Neutral Zn_{i} in S2 Se1 Zn3 (Cm) (in-plane biaxial strain of +1.2%, (11-20) orientation (pseudocubic {110}), 24-atom simulation cell) was studied in PBE, where its largest displacement magnitude among host-lattice atoms equals 0.213 Å.

Within r2SCAN, neutral Cd_{i} in Cd3 Hg1 S3 Se1 (P3m1) (32 atoms per supercell) is found to have a largest displacement magnitude among host-lattice atoms of 2.725 Å.